DFT results

| crystal | case | method | remark | ΔE_ads relative to the clean surface (positive = weaker adsorption) [eV] |
|---|---|---|---|---|
| Rh(acac)(cod) adsorbed on Rh(111) precovered with 4.5 C2H5 per nm² | 1.57 nm² cell, acac: acetylacetonate, cod: 1,5-cyclooctadiene | optB88-vdW//rev-vdW-DF2 | the same calculation in rev-vdW-DF2 missed its lab check on clean surfaces; it binds differently on the clean surface | 1.67 |
| SiHI2 adsorbed on Ni-terminated δ-Ni2Si(100) (axes b < a < c) precovered with 15.3 Si per nm² | 1.05 nm² cell | r2SCAN+rVV10//rev-vdW-DF2 | the same calculation in rev-vdW-DF2 missed its lab check on clean surfaces; an adsorbed state may be short-lived | 1.89 |
| CHOH coadsorbed with EtCp on Ir(111) (EtCp preadsorbed at 1.2 nm⁻²) | 1.61 nm² cell | RPBE//rev-vdW-DF2 | the same calculation in rev-vdW-DF2 missed its lab check on clean surfaces; the clean surface's cell may differ in width | 0.14 |
| adsorbed SiH3N(CH3)2 on Si-terminated Mo3Si(110) carrying 5.9 pre-adsorbed I per nm² | 1.35 nm² cell | RPBE//rev-vdW-DF2 | the same calculation in rev-vdW-DF2 missed its lab check on clean surfaces; it binds differently on the clean surface | 1.26 |
| (CH3)2NNH2 adsorbed on the Ru(0001) surface with 1.9 preadsorbed Cp ligands per nm² | 1.59 nm² cell | RPBE//rev-vdW-DF2 | the same calculation in rev-vdW-DF2 missed its lab check on clean surfaces; the clean surface's cell may differ in width | 0.72 |
| Al(CH3CH(CH2)CH3)3 adsorbed on Al-terminated RuAl(100) precovered with 1.9 (EtCp) per nm² | 1.61 nm² cell | r2SCAN+rVV10//rev-vdW-DF2 | the same calculation in rev-vdW-DF2 missed its lab check on clean surfaces; the layer rearranges into a lower form than its reference; it binds differently on the clean surface | 0.81 |
| Co(CO)2* on Al/Co-terminated CoAl(110) precovered with 13.2 Al*/nm² | 0.91 nm² cell | optB88-vdW//rev-vdW-DF2 | the same calculation in rev-vdW-DF2 missed its lab check on clean surfaces; a ligand is bound by another atom than usual | -0.79 |
| MoH2Cp2 adsorbed on Mo(110) precovered with 10.3 CO per nm² | 1.75 nm² cell | rev-vdW-DF2 | this method missed its lab check on clean surfaces; an adsorbate's ring lies on the surface, and has nearly left its metal; an adsorbed state may be short-lived; it may split as it lands | 2.40 |
| adsorbed AlCl3 on RhAl(110) (mixed Al/Rh termination, F precoverage 11.9 nm⁻²) | 1.01 nm² cell | rev-vdW-DF2 | this method missed its lab check on clean surfaces; the surface itself rearranges; the layer rearranges into a lower form than its reference; an adsorbed state may be short-lived; it may split as it lands; may include a further rebuilding of the surface; it binds differently on the clean surface | 0.28 |
| SiH3 adsorbed on Si-terminated IrSi(011) (axes b < a < c) precovered with 8.9 Cl per nm² | 1.57 nm² cell | RPBE//rev-vdW-DF2 | the same calculation in rev-vdW-DF2 missed its lab check on clean surfaces; an adsorbed state may be short-lived | 0.70 |
| SiHCl2 on Si-terminated tetragonal MoSi2(112) with 2.4 (CH3)3CN nm⁻² preadsorbed | 1.65 nm² cell | RPBE//rev-vdW-DF2 | the same calculation in rev-vdW-DF2 missed its lab check on clean surfaces; the layer rearranges into a higher form than its reference, and a lower one may exist; an adsorbed state may be short-lived; the clean surface's cell may differ in width | 1.02 |
| SiH3SiH2 on Co/Si-terminated CoSi(100) with preadsorbed Cp (1.9 nm⁻²) | 1.56 nm² cell | RPBE//rev-vdW-DF2 | the same calculation in rev-vdW-DF2 missed its lab check on clean surfaces; the clean surface's cell may differ in width | 0.14 |
| HI_ad on the Al3Sc(111) facet terminated by both Al and Sc and already bearing I adatoms at an areal density of 6.0 nm⁻² | 1.16 nm² cell | rev-vdW-DF2 | this method missed its lab check on clean surfaces; it binds differently on the clean surface | 0.28 |
| AlCl3 adsorbed on Al-terminated θ-CuAl2(001) precovered with 3.8 (Cp) per nm² | 1.83 nm² cell | r2SCAN+rVV10//rev-vdW-DF2 | the same calculation in rev-vdW-DF2 missed its lab check on clean surfaces; the surface itself rearranges; the search may have missed a lower arrangement of the layer; the clean surface's cell may differ in width; it binds differently on the clean surface | 0.39 |
| SiH4 adsorbed on Si-terminated MnP-type RhSi(011) (axes b < a < c) precovered with 10.1 F per nm² | 1.58 nm² cell | optB88-vdW//rev-vdW-DF2 | the same calculation in rev-vdW-DF2 missed its lab check on clean surfaces; the surface itself rearranges; the layer rearranges into a lower form than its reference; an adsorbed state may be short-lived; it may split as it lands; may include a further rebuilding of the surface; it binds differently on the clean surface | -0.24 |
| AlH(CH3)2 adsorbed on Al-terminated γ-TiAl(110) precovered with 7.3 I per nm² | 1.37 nm² cell | optB88-vdW//rev-vdW-DF2 | the same calculation in rev-vdW-DF2 missed its lab check on clean surfaces; the surface itself rearranges; the layer rearranges into a lower form than its reference; an adsorbed state may be short-lived; the layer has a lower arrangement that the search missed; the search may have missed a lower arrangement of the layer; may include a further rebuilding of the surface; it binds differently on the clean surface | 0.36 |
| SiH3Cl adsorbed on Ni/Si-terminated NiSi(111) precovered with 7.8 Ni per nm² | 1.16 nm² cell | rev-vdW-DF2 | this method missed its lab check on clean surfaces; an adsorbed state may be short-lived; it may split as it lands; it binds differently on the clean surface | -1.15 |
| Al(CH3)3 adsorbed on Al-terminated Al3Ta(110) precovered with 8.6 CH3O per nm² | 1.4 nm² cell | RPBE//rev-vdW-DF2 | the same calculation in rev-vdW-DF2 missed its lab check on clean surfaces; an adsorbed state may be short-lived; the layer has a lower arrangement that the search missed; it binds differently on the clean surface | 0.49 |
| Al(N(CH3)2)3 adsorbed on Al/Ni-terminated NiAl(110) precovered with 8.5 CO per nm² | 1.64 nm² cell | r2SCAN+rVV10//rev-vdW-DF2 | the same calculation in rev-vdW-DF2 missed its lab check on clean surfaces; it binds differently on the clean surface | 2.07 |
| SiHI2 on the CH3-modified TaSi2(10-12) slab (silicon termination, initial CH3 surface density 7.9 per nm²) | 1.53 nm² cell | optB88-vdW//rev-vdW-DF2 | the same calculation in rev-vdW-DF2 missed its lab check on clean surfaces; the surface itself rearranges; an adsorbed state may be short-lived; the layer has a lower arrangement that the search missed | 0.46 |